Computed values

lithium gallate in Pna21; perturbation theory (r²SCAN); high-frequency dielectric constant used as input to AMSET: 3.1
Ta2Se in P4/nmm; optB86b-vdW; ρ: 12.93 g/cc; energy relative to the most stable decomposition products: -10 meV atom⁻¹; density of states at the Fermi level: 0.65 per eV per atom
barium magnesium hydride (Ba2Mg3H10) in C2/m; an independent-particle absorption spectrum (r²SCAN, shifted to HSE06's gap); calculated offset of the absorption edge above E_g: 0.47 eV; birefringence Δn at 589 nm: 0.018; n(589 nm): 2.03
Ti3Mo3B4 in Amm2, (122) surface; r²SCAN; surface energy: 3.01 J m⁻²